## Bi2Y6AsTe3 (space group C2/m)
r²SCAN+rVV10 results
interband ε2 (3 eV): 8.2
interband ε2 (5 eV): 10